| Crystal | Symmetry | System | Method | Result |
|---|---|---|---|---|
| monoclinic SnGe3Si2N8 | Pm | (001) in-plane biaxial strain of +3% | DFT (r2SCAN) | calculated band gap 2.37 eV |
| rhombohedral Li2K2AsBr | R3m | - | DFT (LDA) | calculated band gap 0.22 eV |
| monoclinic Ge5Si9 | C2 | (001) in-plane biaxial strain of +1.6% | DFT (PBE) | hole mass (harmonic mean over directions) 0.157 m_e; energy relative to the unstrained cell 5.625 meV/atom; mean in-plane stress, positive in tension 2.565 GPa |
| tetragonal InRbS2 | I-42d | - | DFT (PBE) | calculated smallest direct gap 1.962 eV |